Calculations on Zr-doped Cu(110) (one substitutional dopant, site 3.7 Å below the surface) with rev-vdW-DF2 yield a height of Zr above the clean surface's top atoms of -3.63 Å, a displacement of Zr from the lattice site of 0.11 Å, a distance from Zr to the nearest Cu of 2.61 Å, a Bader charge of Zr of 1.36 e and a largest displacement of a host atom of 0.23 Å.